orthorhombic Mo-Rh compound MoRh2 (space group Pnma), (001) facet, 12.3 Å thick film; HSE06 hybrid DFT; calculated energy band gap: 0.00 eV [experiment: bulk MoRh2 (ε, hexagonal, P63/mmc): band gap = 0 eV (a metal, no gap)]
monoclinic yttrium copper silicide Y3Cu4Si2 (space group C2/m); DFT-LDA; electronic density of states near the Fermi level (within about 0.4 eV): 0.508 states/eV per atom
tetragonal Lu-Sc-Ru-Al compound Lu5ScRu4Al2 (space group I4/mmm); DFT (PBEsol); heat of formation: -0.45 eV/atom
orthorhombic tellurium dioxide (space group Fdd2), (010) facet, 13.2 Å thick film; PBEsol+D3(BJ); ionisation energy: 5.39 eV